Computed values

| crystal | symmetry | system | method | remark | result |
|---|---|---|---|---|---|
| monoclinic gallia | - | substitutional Se on the O site (SeO), O site, CN = 3 (Ga), d_avg = 1.91 Å, M = 0 μB (q = +2), 1 μB (q = +1) | DFT (r2SCAN) | a lower electronic state was found; one charge is never the lowest (negative U); one vibration describes it poorly; from an extrapolated curve; such barriers missed their lab check, and real ones can be far lower | classical thermal barrier for electron capture from the 1D configuration-coordinate model, starting charge state +2 0.00 eV; ΔE_b for e⁻ capture (Marcus), initial charge state +2 0.01 eV |
| α-quartz silicon dioxide | - | Ga–Ge complex (GaSi–GeSi), charge +1, spin 1, about C1 symmetry, nucleus: O with 1 Si at 1.61 Å and 1 Ga at 1.74 Å, 2.82 Å from the atom with the most spin | r²SCAN on HSE06 geometries | in a test radical the isotropic part was over 25% off the all-electron value | isotropic hyperfine parameter a for ¹⁷O -7.68 MHz; anisotropic ¹⁷O hyperfine coupling constant b (A∥ = a + 2b) 6.06 MHz |
| a-Si3N4 with 4.3 NH2/nm² and 4.3 NH/nm² | - | etch step (*N)Si(OH)3 + H2O(g) + H2O(g) → *NH + H2O(g) + Si(OH)4(g) (H2O breaking the last Si-N back bond, with a second H2O as the proton's relay; once the site has reacted with 2 H2O), surface Si with pre-reaction bonds to O of 1.63, 1.64 and 1.64 Å and to N of 1.71 Å, of which the 1.71 Å one breaks, lateral cell area 1.16 nm² | RPBE//r²SCAN+rVV10 | not checked against measurements; one patch of a glass that a learned potential made; one site of one small amorphous model; the surface is metastable, as it has a lower form | combined adsorption energy E_ads of both molecules in the pre-reaction complex (negative if favourable) -0.21 eV |
| O diffusion in bulk Rh | - | - | DFT (PBEsol) | the same calculation in r2SCAN missed its lab check | activation enthalpy of diffusion, including any defect formation enthalpy 1.48 eV |
| HZO (HfZrO4) | Pc, No. 7 | C–vacancy complex (CO–VO), polar orthorhombic phase, Hf and Zr in alternate (001) planes, charge +2, at a 3-fold site of O, C1 symmetry, local vibrational mode: the only one, an asymmetric Zr-C-Hf stretch | HSE06 at r²SCAN's lattice | its lab check passed, but had no case like this; may lie within the host's longitudinal optical band | harmonic wavenumber ν̃ 849 cm^-1 |
| 3C-SiC(001)-2×1 with the rest of the surface covered by H | - | reaction SiH2Cl2(g) → SiH2Cl* + Cl* (dissociative adsorption) at the two atoms of one dimer (bare Si and bare Si), periodic surface cell, 1.52 nm² | r²SCAN+rVV10 | not checked against measurements | E_ads of the unreacted molecule (negative = bound) -0.53 eV; reaction energy ΔE, separated reactants → product -2.97 eV |
| reaction in water in which H2O2, acting with NH3, oxidizes the Ge–Si bond of GeH3-SiH3 (a molecular model of SiGe) | - | 1 mol dm⁻³ preassociated etchant, 3 further water molecules treated explicitly, oxidation in more than one elementary step | B3LYP-D4/C-PCM | this method missed its lab check; ωB97M-V's barriers for Ge and SiGe are far above those from measured etch rates | free energy rise between the two structures that determine the ωB97M-V barrier (25 °C) 82.6 kJ mol⁻¹ |
| rutile germanium oxide | - | substitutional Rh on the Ge site (RhGe), N↑ − N↓ equivalent to 1 μB at q = 0 and 0 μB at q = -1 | DD-r²SCAN | such values missed their lab check | FWHM at 0 K of the luminescence from electron capture by a centre of charge 0 0.59 eV; emission linewidth at 0 K for hole capture by the -1 charge state 0.58 eV |
| wurtzite GaN (10-10) slab model (space group P63mc, 6 cation layers, no substrate) | - | adsorbate-free (2 × 1) surface unit cell | one-shot HSE06 on r²SCAN+rVV10 orbitals and geometries | not checked against measurements; the k-mesh can miss a band edge | mean electron affinity χ of the two faces, referenced to the bulk conduction band minimum 3.44 eV |
| dimerized Ge(100) (2×1) fully covered by OH/H pairs, one per dimer, with the OH groups in line along one side of the row | - | C atom (in C2H5Zn; bonded to 2 H, C and Zn) of the adsorbed product of the step O-H* + ZnEt2 → O-ZnEt* + C2H6, at a coverage of 0.78/nm² | r²SCAN ΔSCF on r²SCAN+rVV10 geometries | its lab check passed, but had no case like this; the product may have lower forms | BE(C 1s) relative to E_vac of the surface prior to adsorption (single-line experimental calibration) 288.42 eV |
| polar orthorhombic (Pca21) Hf0.5Zr0.5O2 with N on 3.12% of the anion sites and F on 3.12% of the anion sites | - | stress-free, one quasi-random Hf16Zr16O60N2F2 cell | DFT (r2SCAN) | not checked against measurements | calculated E_gap (counting any defect levels) 4.28 eV |
| zinc blende AlN with Mg on 6.25% of the cation sites and compensating vacancies on 2.08% of the N sites | - | stress-free, one quasi-random Al45Mg3N47 cell | r²SCAN+rVV10 | - | cell volume normalised by the number of cation sites 21.19 Å3 |
| layered hexagonal (held flat) ZnS | - | stress-free | DFT (r2SCAN) | - | unit-cell parameter a 3.945 angstrom; lattice constant c 5.898 angstrom |
| clean (111) surface of platinum | - | surface Pt atom (bonded to H and 9 Pt, and to 2 B of the adsorbate; 0.2 Å above the adsorbate-free surface's top heavy atom) beside reacted B2H6 (split into B2H3 (on Pt) and 3 × H (on Pt)), at a coverage of 0.94/nm² | r²SCAN+rVV10 | other products may be lower | d_Pt-H 1.91 angstrom; shortest Pt–Pt bond length 2.77 angstrom; maximum Pt–Pt bond length 2.91 angstrom; d(Pt–B_ads) 2.13 angstrom |
| reaction AlH(Cp)* → Al(Cp)* + H* on Al/Co-terminated CoAl(110) | - | - | harmonic transition-state theory on optB88-vdW//rev-vdW-DF2 | the same calculation in rev-vdW-DF2 missed its lab check on barriers; an adsorbate's ring lies on the surface, and has nearly left its metal | decadic logarithm of the forward rate coefficient in s⁻¹ at 200 °C 12.8; decadic logarithm of the forward rate coefficient in s⁻¹ at 300 °C 12.8; decadic logarithm of the forward rate coefficient in s⁻¹ at 400 °C 12.9 |
| (Zn, W)-codoped w-GaN with Zn on 6.25% and W on 2.08% of cation sites | - | zero stress, one Ga44Zn3WN48 SQS supercell, coherent switching path through the planar layered-hexagonal structure | DFT (r2SCAN) | the same calculation in r2SCAN+rVV10 missed its lab check; real films switch at far lower fields | intrinsic coercive field for forward switching, from the steepest slope of the energy path 34.7 MV/cm; intrinsic coercive field for backward switching, from the steepest slope of the energy path 35.2 MV/cm |